{"formula": "double half-Heusler Ti2FeNiSb2", "xc": "r²SCAN", "principal EFG component Vzz at the Ni site [×10²¹ V/m²]": -0.50, "asymmetry parameter of the electric field gradient at Ni": 0.00, "absolute value of the nuclear quadrupole coupling constant of nickel [MHz]": 1.94, "max. NQR freq. (Ni) [MHz]": 0.971, "principal EFG component Vzz at the Sb site [×10²¹ V/m²]": -4.08, "asymmetry parameter of the electric field gradient at Sb": 0.90}
{"formula": "rhombohedral ScInSeS", "sg": "R3m", "xc": "r²SCAN", "principal EFG component Vzz at the Sc site [×10²¹ V/m²]": 0.51, "asymmetry parameter of the electric field gradient at Sc": 0.00, "absolute value of the nuclear quadrupole coupling constant of scandium [MHz]": 2.72, "max. NQR freq. (Sc) [MHz]": 0.583, "principal EFG component Vzz at the In site [×10²¹ V/m²]": -3.89, "asymmetry parameter of the electric field gradient at In": 0.00}
{"formula": "monoclinic Ca2ZnWO6", "sg": "C2/m", "xc": "r²SCAN", "principal EFG component Vzz at the Ca site [×10²¹ V/m²]": -2.75, "asymmetry parameter of the electric field gradient at Ca": 0.47, "absolute value of the nuclear quadrupole coupling constant of calcium [MHz]": 2.71, "max. NQR freq. (Ca) [MHz]": 0.568, "principal EFG component Vzz at the Zn site [×10²¹ V/m²]": 1.86, "asymmetry parameter of the electric field gradient at Zn": 0.72}
{"formula": "monoclinic PdC6N2H18Cl2", "sg": "C2/m", "xc": "r2SCAN+rVV10", "principal EFG component Vzz at the N site [×10²¹ V/m²]": -3.82, "asymmetry parameter of the electric field gradient at N": 0.65, "absolute value of the nuclear quadrupole coupling constant of nitrogen [MHz]": 1.89, "max. NQR freq. (N) [MHz]": 1.72, "principal EFG component Vzz at the Cl site [×10²¹ V/m²]": 15.4, "asymmetry parameter of the electric field gradient at Cl": 0.22}
{"formula": "tetragonal LiPa5Se8", "sg": "I-4", "xc": "r²SCAN", "principal EFG component Vzz at the Li site [×10²¹ V/m²]": 0.10, "asymmetry parameter of the electric field gradient at Li": 0.00, "absolute value of the nuclear quadrupole coupling constant of lithium [MHz]": 0.094, "max. NQR freq. (Li) [MHz]": 0.047}
{"formula": "monoclinic Rb3Ac2BiSe6", "sg": "C2/m", "xc": "r2SCAN+rVV10", "principal EFG component Vzz at the Bi site [×10²¹ V/m²]": -5.56, "asymmetry parameter of the electric field gradient at Bi": 0.04, "absolute value of the nuclear quadrupole coupling constant of bismuth [MHz]": 56.7, "max. NQR freq. (Bi) [MHz]": 9.45, "principal EFG component Vzz at the Ac site [×10²¹ V/m²]": 11.8, "asymmetry parameter of the electric field gradient at Ac": 0.01}
{"formula": "CsPbBrCl2", "sg": "P4/mbm", "xc": "r2SCAN+rVV10", "principal EFG component Vzz at the Br site [×10²¹ V/m²]": 17.8, "asymmetry parameter of the electric field gradient at Br": 0.00, "absolute value of the nuclear quadrupole coupling constant of bromine [MHz]": 133, "max. NQR freq. (Br) [MHz]": 66.6, "principal EFG component Vzz at the Cl site [×10²¹ V/m²]": 7.86, "asymmetry parameter of the electric field gradient at Cl": 0.09}
{"formula": "monoclinic SnSb7", "sg": "Pm", "xc": "r2SCAN+rVV10", "principal EFG component Vzz at the Sn site [×10²¹ V/m²]": 5.06, "asymmetry parameter of the electric field gradient at Sn": 0.08}
{"formula": "tetragonal Ba2SrNb5O15", "sg": "P4/mbm", "xc": "r²SCAN", "principal EFG component Vzz at the Ba site [×10²¹ V/m²]": 10.2, "asymmetry parameter of the electric field gradient at Ba": 0.49, "absolute value of the nuclear quadrupole coupling constant of barium [MHz]": 58.2, "max. NQR freq. (Ba) [MHz]": 30.2, "principal EFG component Vzz at the Sr site [×10²¹ V/m²]": 0.18, "asymmetry parameter of the electric field gradient at Sr": 0.00}
{"formula": "monoclinic Ca2RhNbO6", "sg": "P21/c", "xc": "r²SCAN", "principal EFG component Vzz at the Ca site [×10²¹ V/m²]": -2.10, "asymmetry parameter of the electric field gradient at Ca": 0.19, "absolute value of the nuclear quadrupole coupling constant of calcium [MHz]": 2.07, "max. NQR freq. (Ca) [MHz]": 0.442, "principal EFG component Vzz at the Rh site [×10²¹ V/m²]": 1.53, "asymmetry parameter of the electric field gradient at Rh": 0.70}
{"formula": "Rh2CoSn", "sg": "I4/mmm", "xc": "r²SCAN", "principal EFG component Vzz at the Rh site [×10²¹ V/m²]": 2.00, "asymmetry parameter of the electric field gradient at Rh": 0.00, "principal EFG component Vzz at the Co site [×10²¹ V/m²]": -0.96, "asymmetry parameter of the electric field gradient at Co": 0.00, "absolute value of the nuclear quadrupole coupling constant of cobalt [MHz]": 9.77, "max. NQR freq. (Co) [MHz]": 2.09}
{"formula": "hexagonal Li2CuP", "sg": "P63/mmc", "xc": "r²SCAN", "principal EFG component Vzz at the Li site [×10²¹ V/m²]": 0.00, "principal EFG component Vzz at the Cu site [×10²¹ V/m²]": 9.39, "asymmetry parameter of the electric field gradient at Cu": 0.00, "absolute value of the nuclear quadrupole coupling constant of copper [MHz]": 49.9, "max. NQR freq. (Cu) [MHz]": 25.0, "principal EFG component Vzz at the P site [×10²¹ V/m²]": -0.24}
{"formula": "monoclinic CsNaAgF6", "sg": "C2", "xc": "r²SCAN", "principal EFG component Vzz at the Cs site [×10²¹ V/m²]": -8.09, "asymmetry parameter of the electric field gradient at Cs": 0.17, "absolute value of the nuclear quadrupole coupling constant of cesium [MHz]": 0.671, "max. NQR freq. (Cs) [MHz]": 0.143, "principal EFG component Vzz at the Na site [×10²¹ V/m²]": 0.81, "asymmetry parameter of the electric field gradient at Na": 0.69}
{"formula": "Ca2GeSi2", "sg": "C2/m", "xc": "r²SCAN", "principal EFG component Vzz at the Ge site [×10²¹ V/m²]": -6.39, "asymmetry parameter of the electric field gradient at Ge": 0.81, "absolute value of the nuclear quadrupole coupling constant of germanium [MHz]": 30.3, "max. NQR freq. (Ge) [MHz]": 4.77}
{"formula": "Cs2PbAt2Cl2", "sg": "I4/mmm", "xc": "r2SCAN+rVV10", "principal EFG component Vzz at the At site [×10²¹ V/m²]": 38.5, "asymmetry parameter of the electric field gradient at At": 0.00, "principal EFG component Vzz at the Cl site [×10²¹ V/m²]": 8.13, "asymmetry parameter of the electric field gradient at Cl": 0.26, "absolute value of the nuclear quadrupole coupling constant of chlorine [MHz]": 16.1, "max. NQR freq. (Cl) [MHz]": 8.12}
{"formula": "triclinic C22H28Cd3N2O14P2", "sg": "P-1", "xc": "r2SCAN+rVV10", "principal EFG component Vzz at the N site [×10²¹ V/m²]": -3.47, "asymmetry parameter of the electric field gradient at N": 0.34, "absolute value of the nuclear quadrupole coupling constant of nitrogen [MHz]": 1.71, "max. NQR freq. (N) [MHz]": 1.43, "principal EFG component Vzz at the P site [×10²¹ V/m²]": -1.41, "asymmetry parameter of the electric field gradient at P": 0.13}